MgTaRh2(100) surface (#139), 8.4 Å film
functional: PET-OMAD-S (machine-learned potential)
E_surf: 1.85 J/m²

Rb2NaMnO4(010) surface (#11), 14.9 Å film
functional: DFT-r2SCAN
E_surf: 0.42 J/m²

MgBi2O6(001) surface (#136), 14.7 Å film
functional: DFT-r2SCAN
E_surf: 1.70 J/m²

TiCrC(11-20) surface (#160), 5.9 Å film
functional: WC
remark: doubtful: it includes the strain energy of another functional's geometry
E_surf: 3.16 J/m²

KGa(001) surface (#62), 12.7 Å film
functional: DFT-r2SCAN
E_surf: 0.36 J/m²

AuSn2Sb(11-20) surface (#166), 8.4 Å film
functional: DFT (LDA)
remark: doubtful: it includes the strain energy of another functional's geometry
E_surf: 0.76 J/m²

Ti4TaMn(010) surface (#12), 4.4 Å film
functional: DFT-r2SCAN
E_surf: 2.16 J/m²

Al5PSb4 (I-4), (100) surface, 4.7 Å film
functional: DFT-HSE06
remark: doubtful: it includes the strain energy of another functional's geometry
E_surf: 0.93 J/m²

SiC (Amm2), (010) surface, 9.4 Å film
functional: vdW-DF3-opt2
remark: doubtful: it includes the strain energy of another functional's geometry
E_surf: 2.55 J/m²
measured: SiC (hexagonal, P63mc): mean surface energy = 3 J/m²

Co2Ni2GeSi3(110) surface (#42), 8.8 Å film
functional: HISS
remark: doubtful: it includes the strain energy of another functional's geometry
E_surf: 1.11 J/m²

CoAgAl2 (I-4m2), (100) surface, 5.5 Å film
functional: DFT-HSE06
remark: doubtful: it includes the strain energy of another functional's geometry
E_surf: 1.62 J/m²

Ti2W(110) surface (#139), 11.3 Å film
functional: DFT-r2SCAN
E_surf: 2.27 J/m²

Ti3Fe2Ga(101) surface (#123), 8.3 Å film
functional: DFT-PBEsol
E_surf: 2.47 J/m²

fluorite-type PtAl2(311) surface, 14.2 Å film
functional: DFT (LDA)
remark: doubtful: it includes the strain energy of another functional's geometry
E_surf: 1.93 J/m²

Sc2PBi(11-20) surface (#160), 3.7 Å film
functional: DFT-HSE06
remark: doubtful: it includes the strain energy of another functional's geometry
E_surf: 0.81 J/m²

PbSbO2I (P21/m), (010) surface, 10.6 Å film
functional: AM05
E_surf: 0.34 J/m²

CaPd2InGa(100) surface (#129), 8.7 Å film
functional: DFT-r2SCAN
E_surf: 0.96 J/m²

Pb2HgO2Cl2 (C2/m), (010) surface, 3.9 Å film
functional: SevenNet-l3i5 (machine-learned potential)
E_surf: 0.17 J/m²

VW2CN2(11-20) surface (#187), 5.7 Å film
functional: optB88-vdW
remark: doubtful: it includes the strain energy of another functional's geometry
E_surf: 3.44 J/m²

ordered In0.5Al0.5S(010) surface (#46), 13.5 Å film
functional: DFT-r2SCAN
E_surf: 0.43 J/m²

Sr6SeTe5(010) surface (#12), 13.9 Å film
functional: r²SCAN+SOC
remark: doubtful: it includes the strain energy of another functional's geometry
E_surf: 0.63 J/m²

Rh4PtGa5(110) surface (#123), 8.3 Å film
functional: r²SCAN+SOC
remark: doubtful: it includes the strain energy of another functional's geometry
E_surf: 1.38 J/m²

orthorhombic LaYO3(100) surface (#62), 9.1 Å film
functional: vdW-DF-cx
remark: doubtful: it includes the strain energy of another functional's geometry
E_surf: 1.30 J/m²

HfNiAl(10-10) surface (#189), 5.9 Å film
functional: PET-OMat-S (machine-learned potential)
E_surf: 2.08 J/m²